DFT results

near-interface oxygen vacancy in a-Y2O3/a-SiO2, distance to interface 1 = 1.7 Å, in a-Y2O3, Y coordination number 4 | HSE06 (remark: one site in one model; a metastable level; the glass itself may hold the carrier; not converged with the cell's size; a lower structure may be missing; this method missed its lab check) | trap energy E_T − E_V for the +2/+1 transition, with respect to the a-Y2O3 valence band 4.49 eV | thermodynamic transition level (+2/+1), energy below the conduction band minimum of amorphous Y2O3 0.67 eV | trap energy E_T − E_V for the +2/+1 transition, with respect to the a-SiO2 valence band 5.97 eV | thermodynamic transition level (+2/+1), energy below the conduction band minimum of amorphous SiO2 1.50 eV